Computed values

gaseous Hf(NHtBu)(OMe)3⁻, doublet, anion of: (tert-butylamido)trimethoxohafnium / ωB97X-D3(BJ) (remark: the ion is at best metastable) / minimum spin population on one MeO ligand (Hirshfeld): 0.02 / max Hirshfeld ρ_spin(OMe) over individual ligands: 0.13